Calculated properties

SiH2CH3 adsorbed on Ni-terminated δ-Ni2Si(100) (axes b < a < c) precovered with 5.7 Cl per nm², 1.05 nm² cell / rev-vdW-DF2 (remark: the layer rearranges into a higher form than its reference, and a lower one may exist) / shortest adsorbate-to-substrate Si–Ni bond distance: 2.29 Å / shortest adsorbate-to-substrate H–Ni bond distance: 1.60 Å / C–H bond length in the adsorbate: 1.10 Å / C–Si bond length in the adsorbate: 1.87 Å / longest silicon-hydrogen bond length in the adsorbate: 1.69 Å
N(SiH3)3 on a clean Ni(111) surface, coverage 1.20 per nm², intact / vdW-DF2 (remark: at best metastable, as a reacted form is lower in r2SCAN+rVV10) / shortest Si(adsorbate)-Ni(surface) bond length: 2.35 Å